Computed values

Calculations on the C–Mg complex (C_N–Mg_Si) in beta-N₄Si₃ (charge -1, on the N site with 3 Si at 1.73 Å, atom: C with 1 N at 1.67 Å, 2 Si at 1.82 to 1.83 Å and 1 Mg at 2.10 Å, part of the defect) with r2SCAN meta-GGA yield a C Bader charge q (ground state) of -1.75 e.
Calculations on a C atom (in C4F5; bonded to 2 F and C, and to Ru of the surface) of reacted hexafluorobutadiene (split into F (on Ru) and C4F5 (on O and Ru)) on Ru(0001), with a quarter layer of O in hcp hollows (2×2) (coverage 0.99 per nm²) with r²SCAN on r²SCAN+rVV10 geometries (remark: other products may be lower) yield a ground-state QTAIM charge of C of 0.87 e, a q_Bader(C) with the core hole (hole charge included) of 0.11 e and an extra electrons in the adsorbate's Bader volumes with the core hole relative to the ground state (overestimate of charge transfer) of 0.88.
With r²SCAN on r²SCAN+rVV10 geometries, we obtain for a C atom (bonded to 3 H and C; one of 2 alike) of intact adsorbed acetylacetone (enol) on dried a-SiO₂ with strained, exposed Si atoms and 1.4 free OH groups per nm² (surface coverage 0.69 nm⁻²) (remark: one small patch, and a learned potential made the glass; the surface is metastable, as it has a lower form; at best metastable, as a reacted form is lower) a ground-state QTAIM charge of C of -0.03 e, a q_Bader(C) with the core hole (hole charge included) of -1.15 e, an extra electrons in the adsorbate's Bader volumes with the core hole relative to the ground state (overestimate of charge transfer) of 0.08 and a difference between the highest and lowest initial-state C 1s shifts of like atoms of 0.14 eV.
With r²SCAN on r²SCAN+rVV10 geometries, we obtain for a C atom (in C5HF6O2; bonded to O and 2 C; one of 2 alike) of reacted hexafluoroacetylacetone (enol) (split into C5HF6O2 (on Hf) and H (on O)) on a-HfO₂ (6.7 OH/nm²) (surface coverage 0.84 nm⁻²) (remark: one small patch, and a learned potential made the glass; other products may be lower) a ground-state QTAIM charge of C of 0.75 e.